At the r²SCAN+rVV10 level, a loss peak (mostly the O-H stretch of hydrogen-bonded OH bonded to Si) in the infrared difference spectrum (after less before, reacting groups only, field normal to the surface, 20 cm-1 line width) of the step O-HfCl2(OH)* + H2O → O-HfCl(OH)2* + HCl (earlier: HfCl4 binds at O-H and loses Cl as HCl, then H2O replaces the grafted group's Cl with OH, releasing HCl) on α-cristobalite SiO2(101) surface with 4.9 single silanol groups per nm² (1.6 nm² per periodic cell) (remark: not checked against measurements; the product may have lower forms) shows an IR int. loss (normalized per cell, height-matched single line) of 270 km/mol.